S added to a regular Si-Si bond near the interface of SiO2 on Si-strained Si0.5Ge0.5(001), 1.6 angstroms inside the Si0.5Ge0.5 from interface 1 by DFT-r2SCAN (remark: one site in one model; not checked against measurements) => passivation reaction energy (negative if exothermic) exchanging atoms with orthorhombic S8 (Fermi level at mid-gap of Si0.5Ge0.5) -0.76 eV, passivation reaction energy (negative if exothermic) from H2S, releasing H2 (Fermi level at mid-gap of Si0.5Ge0.5) -0.48 eV